## cubic perovskite STO, -0.8% axial strain in the [111] direction
rigid-ion Morse (force field) results
frequency of the lowest Γ-point optical mode (negative values denote imaginary frequencies): 168.8 cm-1

## GaBAs2 (space group R3m), -1% equibiaxial strain in (10-10)
CHGNet 0.3.0 (machine-learned potential) results
frequency of the lowest Γ-point optical mode (negative values denote imaginary frequencies): 53.18 cm-1

## molybdenum disulphide, 2D sheet, uniaxially strained in-plane by +1.6%, normal to a shortest lattice vector
SevenNet-l3i5 (machine-learned potential) results
frequency of the lowest Γ-point optical mode (negative values denote imaginary frequencies): 244.1 cm-1

## TiS2 (space group Pa-3)
GGA-PBEsol results
frequency of the lowest Γ-point optical mode (negative values denote imaginary frequencies): -123.0 cm-1

## ZnCl2 (space group P-3m1)
DFT-LDA results
frequency of the lowest Γ-point optical mode (negative values denote imaginary frequencies): 136.2 cm-1

## VRuO3 (space group R3c)
SevenNet-0 (machine-learned potential) results
remark: not the ground state; doubtful: it relaxed to a cell whose proportions differ from the given one's by over 8%
frequency of the lowest Γ-point optical mode (negative values denote imaginary frequencies): 119.3 cm-1

## alpha-beryllium sulphate, -3% axial strain in the [110] direction
GGA-PBEsol results
frequency of the lowest Γ-point optical mode (negative values denote imaginary frequencies): 174.0 cm-1
⟨ε∞⟩: 2.450
long-wavelength refractive index n∞ averaged over polarisation directions: 1.565

## CuAlS2 (space group I-42d), on the lattice of CuAlSe2
GGA-PBE results
frequency of the lowest Γ-point optical mode (negative values denote imaginary frequencies): 34.58 cm-1

## Zn2SeTe (space group P3m1)
PBE+U results
frequency of the lowest Γ-point optical mode (negative values denote imaginary frequencies): 44.79 cm-1

## Al2InScN4 (space group I-4), -1% equibiaxial strain in (001)
GGA-PBE results
frequency of the lowest Γ-point optical mode (negative values denote imaginary frequencies): 181.6 cm-1
⟨ε∞⟩: 5.991
long-wavelength refractive index n∞ averaged over polarisation directions: 2.448
optical anisotropy Δn (ne − no): -0.056

## ZrSiC2 (space group P63mc)
GGA-PBEsol results
frequency of the lowest Γ-point optical mode (negative values denote imaginary frequencies): 40.60 cm-1

## wurtzite GaSb (space group P63mc), -3% biaxial strain in the (10-10) plane, other dimensions held
PET-OMAD-S (machine-learned potential) results
frequency of the lowest Γ-point optical mode (negative values denote imaginary frequencies): 32.68 cm-1

## tetragonal tungsten(VI) oxide (space group P4/nmm), -4.5% biaxial strain in (110), no Poisson relaxation
GGA-PBE results
frequency of the lowest Γ-point optical mode (negative values denote imaginary frequencies): -294.3 cm-1

## BSb, sheet, -1% biaxial strain in its plane
r2SCAN meta-GGA results
frequency of the lowest Γ-point optical mode (negative values denote imaginary frequencies): 91.69 cm-1

## LiPd2Sn (space group Fm-3m)
GGA-PBEsol results
frequency of the lowest Γ-point optical mode (negative values denote imaginary frequencies): 120.0 cm-1

## CuNiLa2Sb4 (space group P-4m2)
PET-OMat-S (machine-learned potential) results
frequency of the lowest Γ-point optical mode (negative values denote imaginary frequencies): 12.36 cm-1